Computed values

| Crystal | System | Functional | Remark | Result |
|---|---|---|---|---|
| bare TiN(100) surface | reaction Ru(tmm)(CO)3 → Ru(tmm)(CO)2* + CO* (Ru(tmm)(CO)3 = tricarbonyl(trimethylenemethane)ruthenium) at a full inhibitor layer of p-toluidine (bound by toluidine → C7H8N* + ½ H2; 5.6 per nm²), less one molecule per cell,, in-plane cell area 1.78 nm² | r²SCAN+rVV10 | not checked against measurements; from a constrained structure, not a true saddle; its electronic state is in doubt | activation barrier from the adsorbed state 4.67 eV |
| amorphous MoO3 with 4.1 OH per nm² (a model of molybdenum's native oxide), carrying the product of Ru(chd)(CO)3 → Ru(chd)(CO)2* + CO | reaction Ru(chd)(CO)2* + H2 → Ru(chd)(CO)(H2)* + CO, in-plane cell area 1.46 nm² | HSE06-D3(BJ)//r²SCAN+rVV10 | not checked against measurements; its electronic state is in doubt; one patch of a glass that a learned potential made; the precursor's own reaction is doubtful | energy of the separated products relative to the separated reactants 1.17 eV |
| Si(100)-(2×1), with one NH2 and one H on each dimer, and every NH2 on the same side of the row versus amorphous SiO2 with 4.1 OH per nm² | initial uptake of (cyclopentadienyl)tris(dimethylamido)hafnium with no inhibitor, 10 Pa precursor partial pressure | transition-state theory on optB88-vdW//r²SCAN+rVV10 (no better than guessing on published processes) | r2SCAN+rVV10 missed its lab check on sticking probabilities; first steps on ideal surfaces, not a film's selectivity; one patch of a glass that a learned potential made; the slab has a lower form; this approach missed its lab check on selectivity | log10 of the uptake rate on nitrided silicon over that on SiO2 at 150 °C -5.1; log10 of the uptake rate on nitrided silicon over that on SiO2 at 250 °C -5.8; log10 of the uptake rate on nitrided silicon over that on SiO2 at 350 °C -6.3 |
| monoclinic HfO2(-111) chlorinated to 2.3 Cl/nm² at terminal sites and 6.9 Cl/nm² at bridging sites | MoO2Cl2 adsorbed, in-plane cell area 1.31 nm² | optB88-vdW//r²SCAN+rVV10 | not checked against measurements; includes the strain of a crowded layer | ΔE_ads for the molecularly adsorbed state (negative = stable) -0.53 eV |
| bare Ir(111) | reaction Hf(NMe2)4 → C8H23HfN4* + H* (by C-H scission; Hf(NMe2)4 = tetrakis(dimethylamido)hafnium) at a full inhibitor layer of aniline (bound by aniline → aniline*; 1.3 per nm²), less one molecule per cell,, 1.59 nm² cell | r²SCAN+rVV10 | not checked against measurements | TS energy relative to separated reactants -2.76 eV; activation barrier from the adsorbed state 0.53 eV; shift of the transition-state energy by the inhibitor, inhibited less uninhibited surface, each at its best site 0.72 eV; final-state energy with products adsorbed, relative to reactants at infinite separation -3.69 eV |
| bare W(110) slab | reaction C11H26NSi* + H2O → C11H27NOSi + H* at a full inhibitor layer of (dimethylamino)dimethyl(octyl)silane (bound by SiMe2(nOct)(NMe2) → SiC11H26N* + CH3*; 1.3 per nm²), 1.48 nm² supercell, gas pressure 10 Pa | transition-state theory on optB88-vdW//r²SCAN+rVV10 | r2SCAN+rVV10 missed its lab check on layers' densities and losses; the reference surface relaxed to a lower form | Ea for desorption of the gaseous product (Arrhenius, 250 °C) 2.10 eV; base-10 logarithm of the product desorption rate constant in s⁻¹ at 250 °C 1.5 |
| bare Cu(111) | reaction Ru(EtCp)2 → C14H17Ru* + H* (by C-H scission; Ru(EtCp)2 = bis(ethylcyclopentadienyl)ruthenium) at a full inhibitor layer of butyl(dimethylamino)dimethylsilane (bound by SiMe2(nBu)(NMe2) → SiC8H20N* + ½ H2; 1.3 per nm²), 1.48 nm² cell, gas at 10 Pa | transition-state theory on optB88-vdW//r²SCAN+rVV10 | not checked against measurements; an unconfirmed saddle; assumes that the H is carried off; with estimated vibrations | log10 of the net turnover frequency in s⁻¹ at 150 °C, neglecting competing reactions -9.6; log10 of the net turnover frequency in s⁻¹ at 250 °C, neglecting competing reactions -7.9; log10 of the net turnover frequency in s⁻¹ at 350 °C, neglecting competing reactions -6.7 |
| Si(110) slab with one H adsorbed on each Si atom of the top layer | reaction Si-H* + HfCl4 → Si-Cl* + HfHCl3, in-plane cell area 1.25 nm² | HSE06-D3(BJ)//r²SCAN+rVV10 | r2SCAN+rVV10 missed its lab check on barriers | activation barrier from the adsorbed state 1.30 eV; TS energy relative to separated reactants 0.77 eV |
| bare C54 TiSi2(001) surface | reaction HfCp(OMe)3 → C8H13HfO3* + H* (by C-H scission; HfCp(OMe)3 = (cyclopentadienyl)trimethoxohafnium), in-plane cell area 1.57 nm² | RPBE//r²SCAN+rVV10 | not checked against measurements; other bonds change too; the slab has a lower form | final-state energy with products adsorbed, relative to reactants at infinite separation -0.59 eV |
| bare Pt(111) slab | reaction MoO2(acac)2 → C10H13MoO6* + H* (by C-H scission; MoO2(acac)2 = bis(acetylacetonato)dioxomolybdenum), in-plane cell area 1.67 nm² | optB88-vdW//r²SCAN+rVV10 | r2SCAN+rVV10 missed its lab check on barriers; its electronic state is in doubt | activation barrier from the adsorbed state 0.71 eV; TS energy relative to separated reactants -1.01 eV |
| Ru(0001), with a quarter layer of O in hcp hollows (2×2) | inhibitor layer of butanethiol (bound by BuSH → C4H9S* + ½ H2), 1.76 nm² cell, 0.6 molecules per nm² | r²SCAN+rVV10 | - | surface coverage θ from the molecules' van der Waals radii 0.19; diameter of the largest opening between the molecules 9.9 Å; mean height of the topmost atoms of the molecules above the surface 3.6 Å |
| AlN(0001), with NH2 on three in four of the top Al atoms and NH3 on the rest, carrying the product of N-H* + MoCp2H2 → N-MoH2(C5H5)* + CpH | reaction MoH2(C5H5)* + H2 → MoH3* + CpH, in-plane cell area 1.00 nm² | HSE06-D3(BJ)//r²SCAN+rVV10 | not checked against measurements; the polar slab has an unscreened field; the precursor's own reaction is doubtful | final-state energy with products adsorbed, relative to reactants at infinite separation -0.12 eV; energy of the separated products relative to the separated reactants 1.94 eV; energy cost of desorbing the volatile by-product 2.07 eV |